According to DFT-r2SCAN, an O atom (bonded to 2 In and 1 Ga; 3.44 Å from the defect) at interstitial H (charge -1; as H on metal; nearest metals Ga at 1.6 Å, In at 2.1 Å, In at 2.7 Å, Zn at 3.3 Å and In at 3.4 Å) in InGaZnO<sub>4</sub> (amorphous) (remark: not checked against measurements; a learned potential made the glass; usually not the lowest form at this charge; without the cell's charged background, about 0.2 eV higher per unit of positive charge; with the core hole its sign may differ) has an initial-state O 1s binding-energy shift (relative to its element's mean in the defect-free film) of 0.06 eV and an initial-state O 1s binding-energy shift (relative to the same atom without the defect) of 0.11 eV.